Calculated properties

[r²SCAN + SOC] BiPd3 (space group Pmma), crystal structure from r²SCAN, lattice constants ordered c < b < a: v_F (Fermi-surface average) = 4.40 ×10⁵ m/s
[PBEsol] lone Co adatom on the Mn-alloyed Cu(100) surface, with Mn in 25% of top-layer sites (remark: the added element's arrangement is assumed): d_min(adatom–Cu) at the saddle point of the lowest-energy hopping path = 2.24 Å, height above the topmost atom of the clean surface at the saddle point of the lowest-barrier hop = 1.55 Å, atoms-in-molecules (AIM) charge at the saddle point of the minimum-barrier hop = 0.03 e, size of the adatom's Hirshfeld spin moment at the activated state of the easiest hop = 2.01 μ_B
[r²SCAN+rVV10] pseudomorphic Rh on Al(111), 1 monolayer: Φ = 4.63 eV, minimum interatomic distance between the first monolayer and substrate Al = 2.44 Å, magnitude of the topmost atomic layer's Hirshfeld magnetic moment per atom (spin only) = 0.00 μ_B, E_d − E_F of the surface layer = -1.78 eV
[LC-ωPBE-D3(BJ)/SMD//B3LYP-D4] F⁻-induced Ge–N scission under aqueous conditions in the Ge(OH)3-NH2 cluster model of an oxidized germanium nitride surface, 3 additional explicit H₂O, etchant at 1 mol L⁻¹, associative reaction path (remark: this method missed its lab check; the change with temperature is unreliable): decadic logarithm of the Eyring–Polanyi rate per bond in s⁻¹ at 80 °C with etchant at 1 mol dm⁻³ = 4.4
[PBE0-D3(BJ)//ωB97X-D3(BJ)] gas-phase dissociation Fe(CO)3(SMe2) → Fe(CO)3 + Me2S (remark: not checked against measurements; a ground state's spin is unsure): bond dissociation energy (BDE) at 0 K = 1.28 eV
[B2GP-PLYP-D3(BJ)//ωB97X-D3(BJ)] gas-phase dissociation SiH3(OEt) → SiH3 + OEt (remark: not checked against measurements; a structure keeps a stray imaginary mode): bond dissociation energy (BDE) at 0 K = 4.70 eV
[optB88-vdW//rev-vdW-DF2] adlayer of WCp on W(110), lateral cell area: 1.78 nm² (remark: not checked against measurements): average formation energy per adsorbate with respect to solid W, CH4 gas and H2 gas, 0.6 adsorbates/nm² = 4.74 eV, average formation energy per adsorbate with respect to solid W, CH4 gas and H2 gas, 1.7 adsorbates/nm² = 4.33 eV, average formation energy per adsorbate with respect to solid W, CH4 gas and H2 gas, 2.2 adsorbates/nm² = 4.42 eV, average formation energy per adsorbate with respect to solid W, CH4 gas and H2 gas, 2.8 adsorbates/nm² = 4.40 eV, average formation energy per adsorbate with respect to solid W, CH4 gas and H2 gas, 3.4 adsorbates/nm² = 4.46 eV, average formation energy per adsorbate with respect to solid W, CH4 gas and H2 gas, 3.9 adsorbates/nm² = 4.68 eV
[LAK on r²SCAN geometries] SnO2 (P42/mnm) with Mo on 6.25% of the Sn sites (1.7×10²¹ cm⁻³), periodic array of neutral dopants, at the undoped r2SCAN lattice, no spin-orbit coupling (remark: not checked against measurements): theoretical mean energy of the second-lowest majority-spin Mo d level in the gap (above the valence band edge) = 2.11 eV, theoretical bottom of the second-lowest majority-spin Mo d level in the gap (above the valence band edge) = 2.07 eV, theoretical top of the second-lowest majority-spin Mo d level in the gap (above the valence band edge) = 2.16 eV, filling of the second-lowest majority-spin Mo d level in the gap = 100 %, share on Mo of the second-lowest majority-spin Mo d level in the gap = 71 %
[HSE06] monoclinic Ga2O3, interstitial Ga, N↑ − N↓ equivalent to 0 μB at q = +3 and 1 μB at q = +2 (remark: one charge is never the lowest (negative U)): mass-weighted displacement ΔQ between charge states +3 and +2 = 3.01 amu^½ Å, maximum displacement of any atom between the q = +3 and q = +2 geometries = 0.20 Å
[LAK on r²SCAN geometries] amorphous In-Ga-Zn-O (In:Ga:Zn = 2:1:2), O atom (neighbours Ga at 1.87 Å (which has 5 O), Zn at 1.97 Å (4 O), In at 2.23 Å (5 O), In at 2.31 Å (6 O); 2.96 Å from the defect) at an O vacancy (charge 0; the missing O was bonded to 2 In and 2 Zn; nearest metals Zn at 1.6 Å, Zn at 1.7 Å, In at 1.9 Å, In at 2.6 Å and Ga at 3.4 Å) (remark: such values missed their lab check; a learned potential made the glass): C_Q(¹⁷O) = -1.66 MHz, EFG asymmetry parameter η = 0.71
[HSE06 ΔSCF on r²SCAN+rVV10 geometries] hydroxylated m-HfO2(-111) slab with 2.3 singly coordinated and 2.3 bridge-bonded OH groups per nm² of surface, F atom (bonded to W; F-W 1.86 Å) of intact adsorbed WF6, surface coverage 0.76 nm⁻² (remark: its lab check passed, but had no case like this): F 1s core-level binding energy (CLBE, from the surface's pre-adsorption vacuum level, aligned to one measured peak) = 690.02 eV
[r²SCAN-D4//ωB97X-D3(BJ)] electron-impact ion-pair formation of Cu⁺ and H⁻ from gas-phase CuH (remark: not checked against measurements): thermochemical threshold at 0 K = 10.39 eV
[ωB97M-V/SMD//B3LYP-D4] aqueous cleavage of the Si-O bond of SiF2-O in the ring SiF2O(SiH2O)3 (a cluster model of SiO2) by water (helped by H3PO4), 3 additional explicit H₂O, etchant at 1 mol L⁻¹, associative reaction path (remark: this method missed its lab check): activation free energy at 25 °C (largest rise from the reactants or any earlier minimum) = 53.4 kJ/mol, decadic logarithm of the Eyring–Polanyi rate per bond in s⁻¹ at 25 °C with etchant at 1 mol dm⁻³ = 3.4, Eyring log(k_2/M⁻¹ s⁻¹) per bond at 25 °C and infinite dilution = 3.4
[transition-state theory on ωB97M-V//PBE0-D3(BJ)] gas-phase reaction Hf(NMe2)3(OEt) → HfH(NMe2)3 + MeCHO (remark: not checked against measurements; the saddle lies below the separated products; a lower saddle may have been missed): decadic logarithm of k∞ in s⁻¹ at a temperature of 200 °C = -10.3, decadic logarithm of k∞ in s⁻¹ at a temperature of 300 °C = -6.2, decadic logarithm of k∞ in s⁻¹ at a temperature of 400 °C = -3.4
[rev-vdW-DF2] pair of identically oriented H-MoTe2 monolayers gliding over each other from AbA BcB to AbA CaC stacking, compressive normal stress of 2 GPa across the layers, letters run bottom to top, capital letters denote anions (remark: not checked against measurements; sensitive to the choice of valence shells): shear domain wall energy (Frenkel-Kontorova model) = 1.240 eV/nm, tensile domain wall energy (Frenkel-Kontorova model) = 1.988 eV/nm, domain wall (DW) width (tensile type, Frenkel-Kontorova estimate) = 3.83 nm
[harmonic transition-state theory on r²SCAN+rVV10//rev-vdW-DF2] step with initial state cyclo[C(CH2CH3)(O)CHCHCHCH]* and final state CH3CH2C(O)CHCHCHCH* on Rh (111) (remark: the same calculation in rev-vdW-DF2 missed its lab check on barriers; the slab's lower magnetic state isn't used): log₁₀ of the forward rate constant k_f (s⁻¹) at 200 °C = 7.1, log₁₀ of the forward rate constant k_f (s⁻¹) at 300 °C = 8.2, log₁₀ of the forward rate constant k_f (s⁻¹) at 400 °C = 9.0, 300 °C reverse rate constant, log10(k/s⁻¹) = 2.4
[HSE06] monoclinic As2Se3, C-for-Se substitution, 4e site, 2 × As at avg. 2.41 Å, all Δμ = 0 vs. the pure elements (remark: a lower state may be missing; not checked against measurements): defect formation energy E^f for a mid-gap Fermi level = 2.93 eV, preferred defect charge q with the electron chemical potential at mid-gap = 0.00 e, energy of formation for net charge 0 with the electron chemical potential at the VBM = 2.93 eV, energy of formation for net charge -2 with the electron chemical potential at the VBM = 6.30 eV
[transition-state theory on HSE06-D3(BJ)//r²SCAN+rVV10] a-MoO3 with 4.1 OH/nm² (Mo native oxide model), MoO2Cl2 adsorbed on a full inhibitor layer of 3-hexyne (bound by hexyne + H* → C6H11*; 2.7 per nm²), 1.46 nm² supercell, gas pressure 10 Pa (remark: not checked against measurements; one patch of a glass that a learned potential made; with estimated vibrations): log10 of the equilibrium fractional coverage by the intact molecule at 400 °C, ignoring reactions = -8.9
[dielectric-dependent range-separated hybrid r²SCAN] Cl-site C in free-standing BiOCl single layer (remark: one charge is never the lowest in HSE06 (negative U); such values missed their lab check): (2-/-) defect level above the top of the valence band = 3.19 eV, (2-/-) defect level below the bottom of the conduction band = 1.74 eV, position of the -1/-2 defect transition level relative to E_vac = -5.62 eV
[optB88-vdW//rev-vdW-DF2] AlH(CH3)F* → AlHF* + CH3* on Al-terminated γ-TiAl(110) (remark: this method puts whole depositions too far uphill): ΔE_rxn (species adsorbed separately) = 0.44 eV
[HSE06+rVV10 on r²SCAN+rVV10 geometries] one Y atom on a free-standing trigonal-prismatic (1H) MoS2 monolayer with two adjacent S top-bottom pairs missing (remark: the same calculation in r2SCAN+rVV10 missed its lab check): transition-state energy for penetration relative to the free atom = -3.81 eV, ΔE_TS for passing through the sheet (ref. adatom on pristine sheet) = -1.22 eV
[r2SCAN] missing oxygen atom in a low-density amorphous InGaZnO4 network of 5.53 g/cm³, 168-atom model no. 5 (remark: a learned potential made the glass; not checked against measurements; the RPA puts such levels lower in energy; corrected for the glass's own relaxation): E_CBM − ε(+2/0), each charge state in its own ground-state site = -0.22 eV
[r2SCAN] cubic O3Y2, Ni-for-Y substitution, lowest formation energy configuration for each q (remark: the supercell may bias an open shell's anisotropy; not checked against measurements): minimum dE_f/dε over defect orientations for biaxial tensile strain in the (001) plane, charge state 0 = 84 meV/%, biaxial strain coefficient of the defect formation energy ((001) plane, tensile positive), highest value over all orientations, charge state 0 = 151 meV/%, strain derivative of the defect formation energy for uniaxial stress along [110] (tensile strain positive), charge state 0, minimum over defect orientations = 15 meV/%, dE_f/dε for uniaxial stress ∥ [110] (ε > 0 in tension, q = 0, max. over orientations) = 106 meV/%
[LAK + Boltzmann transport with a constant mean free path] α′-Ag3In, after r2SCAN structural relaxation (remark: the same calculation in r2SCAN missed its lab check): effective carrier density derived from the magnitude of the averaged Hall coefficient at 295 K = 118 ×10²² cm⁻³, Hall mobility at 295 K normalized to a 1 nm mean free path = 0.0578 cm²/Vs